K2Hf2SnO7 (space group Pnma)
functional: DFT-r2SCAN
bulk modulus: 95 GPa

CaV7O8 (space group Fm-3m, No. 225)
functional: r2SCAN+U
bulk modulus: 176 GPa

P2O3 (diphosphorus trioxide) (space group P21/c, No. 14)
functional: DFT-r2SCAN
bulk modulus: 14 GPa

ordered GeTe0.4S1.6 (space group P-4, No. 81)
functional: DFT-r2SCAN
bulk modulus: 8 GPa

In2Ti8N9 (space group R-3m, No. 166)
functional: DFT-r2SCAN
bulk modulus: 185 GPa

SnGe5 (space group P-1, No. 2)
functional: r2SCAN+rVV10
bulk modulus: 66 GPa

Li24CuZn7P4 (space group P3m1)
functional: DFT-r2SCAN
bulk modulus: 42 GPa

Sc2GeTe (space group R-3m, No. 166)
functional: DFT-r2SCAN
bulk modulus: 72 GPa

GaHf2TaO8 (space group Imm2, No. 44)
functional: DFT-r2SCAN
bulk modulus: 221 GPa

NiFeTi2O6 (space group P-1, No. 2)
functional: r2SCAN+U
bulk modulus: 190 GPa

Co5Ir2Pd8 (space group I4/m, No. 87)
functional: DFT-r2SCAN
bulk modulus: 198 GPa

Li3Ca2Rh9As7 (space group P-6)
functional: r2SCAN+rVV10
bulk modulus: 144 GPa